## Pt₃Ni₂Au intermetallic [P4/mmm], P = 5 GPa
AM05 results
net magnetic moment μ: 0.4 μB per atom

## lithium ruthenium bismuth oxide (LiRuBi₂O₆) [R3]
DFT-r2SCAN results
remark: not the ground state
net magnetic moment μ: 0.3 μB per atom

## Heusler Co2MnGa [Fm-3m]
r2SCAN+rVV10 results
net magnetic moment μ: 1.1 μB per atom
expt.: saturation moment per atom 1.02 μB

## scandium vanadium silicide (ScVSi) [P4/nmm]
DFT-PBEsol results
net magnetic moment μ: 0.1 μB per atom

## sodium titanium chromium selenide (Na₂TiCrSe₄) [P2/m]
r2SCAN+rVV10 results
net magnetic moment μ: 0.5 μB per atom

## SnVAsO₆ [P312]
r2SCAN+rVV10 results
remark: not the ground state
net magnetic moment μ: 0.2 μB per atom

## SrCo₃Ga₂ intermetallic [P6/mmm]
DFT-r2SCAN results
net magnetic moment μ: 0.6 μB per atom

## WRuCoNi [Pmmm], +3% biaxial strain in the (001) plane, other dimensions held
WC results
net magnetic moment μ: 0.2 μB per atom